r²SCAN gives Y3AlC3 (Pmma) an a-axis plasma energy of 3.5 eV, a Drude plasma frequency along b of 3.8 eV and a plasma energy along the c axis of 2.3 eV.
PBEsol predicts that Cu3Au-type Pt3Cr has a plasma frequency per spin channel of 2.8 eV, a per-spin electronic density of states D(E_F) of 0.66 per eV per atom, an electron–phonon coupling constant λ for each spin channel of 0.37 and a transport electron-phonon coupling constant for each spin channel of 0.41.
r²SCAN gives GaZr3C (#63) an a-axis plasma energy of 5.4 eV, a Drude plasma frequency along b of 2.5 eV and a plasma energy along the c axis of 2.7 eV.
PBEsol with spin–orbit coupling predicts that AlHf4C2S (#187) has an unscreened plasma energy ħω_pl of 3.2 eV, a root-mean-square Fermi velocity of 0.50 ×10⁶ m/s, an ω_log of 23 meV, an Allen–Dynes root-mean-square phonon frequency ω_2 of 32 meV, a λ⟨ω²⟩ of 220 meV² and a phonon energy at which the cumulative electron-phonon coupling λ(ω) reaches half its total of 21 meV.
r²SCAN predicts that InPtTb (#189) has an unscreened plasma energy ħω_pl of 3.8 eV, a root-mean-square Fermi velocity of 0.37 ×10⁶ m/s, a density of states at the Fermi level for both spins of 0.92 per eV per atom, a λ_e-ph of 0.73, a transport electron-phonon coupling constant of 0.68 and a λ_tr-weighted median phonon energy of 11 meV.
PBEsol with spin–orbit coupling predicts that In2Ir2Sr (#139) has an unscreened plasma energy ħω_pl of 3.9 eV, a root-mean-square Fermi velocity of 0.55 ×10⁶ m/s, an ω_log of 9.2 meV, an Allen–Dynes root-mean-square phonon frequency ω_2 of 12 meV, a λ⟨ω²⟩ of 40 meV² and a phonon energy at which the cumulative electron-phonon coupling λ(ω) reaches half its total of 8.3 meV.
r²SCAN predicts that HfNb15 (Pm-3m) has an unscreened plasma energy ħω_pl of 7.5 eV, a root-mean-square Fermi velocity of 0.52 ×10⁶ m/s, a density of states at the Fermi level for both spins of 1.47 per eV per atom, a λ_e-ph of 1.87, a transport electron-phonon coupling constant of 1.75 and a λ_tr-weighted median phonon energy of 14 meV.
r²SCAN gives dimolybdenum carbide (#162) an a-axis plasma energy of 4.7 eV and a plasma energy along the c axis of 4.6 eV.
Experimentally, TaSi2 (P6422) has a plasma energy of 3.45 eV (optical). PBEsol with spin–orbit coupling gives C40 tantalum disilicide an unscreened plasma energy ħω_pl of 3.5 eV, a root-mean-square Fermi velocity of 0.43 ×10⁶ m/s, a density of states at the Fermi level for both spins of 0.36 per eV per atom, a λ_e-ph of 0.40, a transport electron-phonon coupling constant of 0.38 and a λ_tr-weighted median phonon energy of 20 meV.
r²SCAN gives zirconium silicon selenide (#129) an unscreened plasma energy ħω_pl of 2.0 eV, a root-mean-square Fermi velocity of 0.64 ×10⁶ m/s, an ω_log of 23 meV, an Allen–Dynes root-mean-square phonon frequency ω_2 of 29 meV, a λ⟨ω²⟩ of 67 meV² and a phonon energy at which the cumulative electron-phonon coupling λ(ω) reaches half its total of 27 meV.
r²SCAN gives MgIr2 (P63/mmc) an unscreened plasma energy ħω_pl of 4.6 eV, a root-mean-square Fermi velocity of 0.41 ×10⁶ m/s, a density of states at the Fermi level for both spins of 0.77 per eV per atom, a λ_e-ph of 0.65, a transport electron-phonon coupling constant of 0.71 and a λ_tr-weighted median phonon energy of 13 meV.
r²SCAN predicts that ZnPdSm (#189) has an unscreened plasma energy ħω_pl of 3.8 eV, a root-mean-square Fermi velocity of 0.40 ×10⁶ m/s, a density of states at the Fermi level for both spins of 0.71 per eV per atom, a λ_e-ph of 0.68, a transport electron-phonon coupling constant of 0.70 and a λ_tr-weighted median phonon energy of 10 meV.
r²SCAN predicts that ε-Ti2N (P42/mnm) has an a-axis plasma energy of 3.1 eV and a plasma energy along the c axis of 5.2 eV.
r²SCAN gives Hf3Te2 (I4/mmm) an unscreened plasma energy ħω_pl of 3.0 eV, a root-mean-square Fermi velocity of 0.49 ×10⁶ m/s, an ω_log of 8.7 meV, an Allen–Dynes root-mean-square phonon frequency ω_2 of 11 meV, a λ⟨ω²⟩ of 43 meV² and a phonon energy at which the cumulative electron-phonon coupling λ(ω) reaches half its total of 8.2 meV.
PBEsol with spin–orbit coupling predicts that B2 W0.5Mo0.5 has an unscreened plasma energy ħω_pl of 7.2 eV, a root-mean-square Fermi velocity of 0.77 ×10⁶ m/s, a density of states at the Fermi level for both spins of 0.53 per eV per atom, a λ_e-ph of 0.34, a transport electron-phonon coupling constant of 0.31 and a λ_tr-weighted median phonon energy of 23 meV.
r²SCAN gives Ga3PtCa4 (#25) an unscreened plasma energy ħω_pl of 3.4 eV, a root-mean-square Fermi velocity of 0.46 ×10⁶ m/s, a density of states at the Fermi level for both spins of 0.55 per eV per atom, a λ_e-ph of 0.40, a transport electron-phonon coupling constant of 0.50 and a λ_tr-weighted median phonon energy of 10 meV.
r²SCAN gives In4Mg4Ca3 (#71) an unscreened plasma energy ħω_pl of 3.8 eV, a root-mean-square Fermi velocity of 0.53 ×10⁶ m/s, a density of states at the Fermi level for both spins of 0.53 per eV per atom, a λ_e-ph of 0.42, a transport electron-phonon coupling constant of 0.45 and a λ_tr-weighted median phonon energy of 8.3 meV.
PBEsol gives CoFe2 (#65) a ħω_p (majority spin) of 4.8 eV, a majority-spin DOS at E_F of 0.18 per eV per atom, an electron-phonon coupling strength in the majority-spin channel of 0.086, an electron–phonon transport coupling constant λ_tr for majority-spin carriers of 0.078, a minority-spin plasma energy of 1.9 eV and a minority-spin DOS at E_F of 0.21 per eV per atom.
r²SCAN gives ullmannite-type NiSbSe an unscreened plasma energy ħω_pl of 2.9 eV, a root-mean-square Fermi velocity of 0.34 ×10⁶ m/s, a density of states at the Fermi level for both spins of 0.55 per eV per atom, a λ_e-ph of 0.27, a transport electron-phonon coupling constant of 0.27 and a λ_tr-weighted median phonon energy of 16 meV.
r²SCAN predicts that OsLaGe3 (#107) has an a-axis plasma energy of 3.2 eV and a plasma energy along the c axis of 4.6 eV.
r²SCAN gives Bi2GaHf6 (#189) an unscreened plasma energy ħω_pl of 1.8 eV, a root-mean-square Fermi velocity of 0.30 ×10⁶ m/s, an ω_log of 12 meV, an Allen–Dynes root-mean-square phonon frequency ω_2 of 14 meV, a λ⟨ω²⟩ of 35 meV² and a phonon energy at which the cumulative electron-phonon coupling λ(ω) reaches half its total of 13 meV.
r²SCAN predicts that TiGeSb (#129) has an unscreened plasma energy ħω_pl of 4.1 eV, a root-mean-square Fermi velocity of 0.54 ×10⁶ m/s, a density of states at the Fermi level for both spins of 0.41 per eV per atom, a λ_e-ph of 0.34, a transport electron-phonon coupling constant of 0.37 and a λ_tr-weighted median phonon energy of 24 meV.
r²SCAN gives Sc4ZrN5 (Immm) an unscreened plasma energy ħω_pl of 4.2 eV, a root-mean-square Fermi velocity of 0.76 ×10⁶ m/s, a density of states at the Fermi level for both spins of 0.14 per eV per atom, a λ_e-ph of 0.29, a transport electron-phonon coupling constant of 0.34 and a λ_tr-weighted median phonon energy of 55 meV.
r²SCAN gives InMgTm (#189) an a-axis plasma energy of 1.8 eV and a plasma energy along the c axis of 2.6 eV.
r²SCAN predicts that Al4IrGe (#141) has an unscreened plasma energy ħω_pl of 5.0 eV, a root-mean-square Fermi velocity of 0.80 ×10⁶ m/s, a density of states at the Fermi level for both spins of 0.26 per eV per atom, a λ_e-ph of 0.38, a transport electron-phonon coupling constant of 0.38 and a λ_tr-weighted median phonon energy of 21 meV.
r²SCAN gives Pr2MoC2 (P42/mnm) an unscreened plasma energy ħω_pl of 2.1 eV, a root-mean-square Fermi velocity of 0.24 ×10⁶ m/s, a density of states at the Fermi level for both spins of 0.53 per eV per atom, a λ_e-ph of 0.50, a transport electron-phonon coupling constant of 0.53 and a λ_tr-weighted median phonon energy of 25 meV.
PBEsol with spin–orbit coupling predicts that CsCl-type IrGa (Pm-3m) has an unscreened plasma energy ħω_pl of 4.7 eV, a root-mean-square Fermi velocity of 0.69 ×10⁶ m/s, an ω_log of 8.5 meV, an Allen–Dynes root-mean-square phonon frequency ω_2 of 12 meV, a λ⟨ω²⟩ of 34 meV² and a phonon energy at which the cumulative electron-phonon coupling λ(ω) reaches half its total of 10 meV.
PBEsol with spin–orbit coupling gives PtSbS (#198) an unscreened plasma energy ħω_pl of 2.7 eV, a root-mean-square Fermi velocity of 0.34 ×10⁶ m/s, an ω_log of 15 meV, an Allen–Dynes root-mean-square phonon frequency ω_2 of 20 meV, a λ⟨ω²⟩ of 240 meV² and a phonon energy at which the cumulative electron-phonon coupling λ(ω) reaches half its total of 12 meV.
PBEsol with spin–orbit coupling gives ordered Zr0.25Ti0.75Sb0.5P0.5 (#156) an a-axis plasma energy of 2.2 eV and a plasma energy along the c axis of 1.8 eV.
PBEsol with spin–orbit coupling gives SnPd2SrSi (#129) an a-axis plasma energy of 5.4 eV and a plasma energy along the c axis of 2.7 eV.
r²SCAN gives LaPt2B (P6222) an a-axis plasma energy of 2.5 eV and a plasma energy along the c axis of 3.2 eV.
r²SCAN predicts that Sn3Zr5B (#193) has an a-axis plasma energy of 1.8 eV and a plasma energy along the c axis of 3.9 eV.